Simulation summary

DFT-HSE06 gives interstitial H in non-crystalline Sn-Zn oxide of metal ratio Sn:Zn = 1:2 (electron chemical potential at the CBM, ½H2 as the reservoir) (remark: a learned potential made the glass; the activation energy is too high, to judge by measurements on In-Ga-Zn oxides) a standard deviation over samples of the lowest formation energy plus long-range migration barrier (charge +1) of 0.14 eV.